Calculations on a PdIn(100) slab [#12] (12.2 Å film) with GGA-PBEsol yield a DOS within ~0.2 eV of EF of 0.476 states/eV per atom.
With HSE, we obtain for an Y4PtZn2Al(11-20) slab [#166] (12.4 Å film) a DOS within ~0.2 eV of EF of 0.522 states/eV per atom.
With WC, we obtain for Sr4CaZn [#123] a DOS within ~0.2 eV of EF of 1.139 states/eV per atom.
With HSE, we obtain for a layered perovskite distrontium ruthenate(100) slab (5.7 Å film) a DOS within ~0.2 eV of EF of 0.310 states/eV per atom.
With r2SCAN+rVV10, we obtain for Nb2Mo [#139] a DOS within ~0.2 eV of EF of 0.896 states/eV per atom and an average Fermi velocity of 5.336 10⁵ m/s.
Calculations on a RuWO5(100) slab [#51] (3.8 Å film) with rev-vdW-DF2 (remark: doubtful) yield a DOS within ~0.2 eV of EF of 0.515 states/eV per atom.
Calculations on Zr2AgIn [#123] with HSE yield a DOS within ~0.2 eV of EF of 0.732 states/eV per atom and an average Fermi velocity of 3.789 10⁵ m/s.
Calculations on a Zr4NbN4(100) slab [#87] (10.6 Å film) with r2SCAN+D3(BJ)+SOC yield a DOS within ~0.2 eV of EF of 0.395 states/eV per atom.
Calculations on the (11-20) surface of Ta2AlC MAX phase [P63/mmc] (4.6 Å film) with HSE (remark: doubtful) yield a DOS within ~0.2 eV of EF of 0.310 states/eV per atom.
Calculations on an AgCuAl(010) slab [#11] (11.0 Å film) with optPBE-vdW (remark: doubtful) yield a DOS within ~0.2 eV of EF of 0.265 states/eV per atom.
With HSE, we obtain for Cu8Sn [#139] (remark: doubtful) a DOS within ~0.2 eV of EF of 0.198 states/eV per atom.
Calculations on a Zr2ZnIn(100) slab [#139] (4.3 Å film) with r²SCAN yield a DOS within ~0.2 eV of EF of 1.699 states/eV per atom.
With rVV10, we obtain for a sheet of ZrSeTe [P21/m] (2 layers) a DOS within ~0.2 eV of EF of 0.176 states/eV per atom.
With HSE, we obtain for Sr3PdP4 [#71] a DOS within ~0.2 eV of EF of 0.072 states/eV per atom.
With GGA-PBEsol, we obtain for a RhPdNiAl(110) slab [#216] (4.2 Å film) a DOS within ~0.2 eV of EF of 1.168 states/eV per atom, a spin polarization around the Fermi energy of -60.22 % and a largest atomic spin magnetic moment of 0.615 μ_B.
With GGA-PBEsol, we obtain for a thin (001)-oriented layer of Y2GeSb (about 8 Å thick (on the ordered crystal's own axes)) a DOS within ~0.2 eV of EF of 0.554 states/eV per atom.
With LDA, we obtain for SrAu2ZnSn [#119] a DOS within ~0.2 eV of EF of 0.499 states/eV per atom.
With HSE, we obtain for Ba4PoI4 [#12] a DOS within ~0.2 eV of EF of 0.400 states/eV per atom.
With GGA-PBEsol, we obtain for the (101) surface of Ti3Mo2Al [P4/mmm] (12.1 Å film) a DOS within ~0.2 eV of EF of 1.078 states/eV per atom.
With r2SCAN+SOC, we obtain for an YScSe2(11-20) slab [#164] (9.5 Å film) a DOS within ~0.2 eV of EF of 0.729 states/eV per atom.
With MGGAC, we obtain for Bi2Pd [#225] a DOS within ~0.2 eV of EF of 0.355 states/eV per atom and an average Fermi velocity of 8.123 10⁵ m/s.
With HSE, we obtain for an ordered FeGe0.5Si0.5(110) slab [#123] (3.9 Å film) a DOS within ~0.2 eV of EF of 0.199 states/eV per atom, a spin polarization around the Fermi energy of 45.51 % and a largest atomic spin magnetic moment of 2.642 μ_B.
Calculations on a thin (100)-oriented layer of HfZrMo (about 8 Å thick) with HSE yield a DOS within ~0.2 eV of EF of 0.916 states/eV per atom.
Calculations on a MoGeO2(11-20) slab [#166] (8.4 Å film) with BLYP yield a DOS within ~0.2 eV of EF of 0.307 states/eV per atom.
With GGA-PBEsol, we obtain for a thin (0001)-oriented layer of titanium digermanide (TiGe2) (about 11 Å thick, with V for the outermost Ti) a DOS within ~0.2 eV of EF of 0.731 states/eV per atom, a spin polarization around the Fermi energy of 17.42 % and a largest atomic spin magnetic moment of 1.266 μ_B.
Calculations on IrIn2 [#140] with r²SCAN yield a DOS within ~0.2 eV of EF of 0.461 states/eV per atom.
With r²SCAN, we obtain for a Ni2Ga2Al(11-20) slab [#164] (4.0 Å film) a DOS within ~0.2 eV of EF of 0.635 states/eV per atom.
Calculations on the (10-10) surface of CaAs [P-62m] (11.3 Å film) with GGA-PBEsol yield a DOS within ~0.2 eV of EF of 0.244 states/eV per atom.
With HSE, we obtain for a Co2CuAl3(110) slab [#123] (8.0 Å film) a DOS within ~0.2 eV of EF of 0.319 states/eV per atom.
With HSEsol, we obtain for Y4N3 [I4/mmm] a DOS within ~0.2 eV of EF of 0.249 states/eV per atom.
Calculations on the (0001) surface of Pd [R-3m] (4.5 Å film) with HSE yield a DOS within ~0.2 eV of EF of 1.346 states/eV per atom.
Calculations on a TiCo3(0001) slab [#194] (10.3 Å film) with r2SCAN+rVV10 (remark: doubtful) yield a DOS within ~0.2 eV of EF of 0.825 states/eV per atom, a spin polarization around the Fermi energy of -72.71 % and a largest atomic spin magnetic moment of 1.583 μ_B.